First-principles data

Boltzmann equation in r2SCAN+U predicts that FeGaF6 in R-3 (temperature: 300) has an average frequency-normalised phonon broadening at 300 K from r2SCAN+U Boltzmann transport calculations of 2.20 % and an off-diagonal share of the phonon thermal conductivity at 300 K in an r2SCAN+U BTE calculation of 5.00 %. Boltzmann equation in r2SCAN+U gives MgNiB8O14 in Amm2 (temperature: 300) an average frequency-normalised phonon broadening at 300 K from r2SCAN+U Boltzmann transport calculations of 0.59 % and an off-diagonal share of the phonon thermal conductivity at 300 K in an r2SCAN+U BTE calculation of 1.83 %. Boltzmann equation in r2SCAN+U predicts that PbBiMnO4 in P21 has an average frequency-normalised phonon broadening at 300 K from r2SCAN+U Boltzmann transport calculations of 10.68 %. Boltzmann equation in r2SCAN+U gives Zn7NiO8 in R3m (temperature: 300) an average frequency-normalised phonon broadening at 300 K from r2SCAN+U Boltzmann transport calculations of 4.62 %.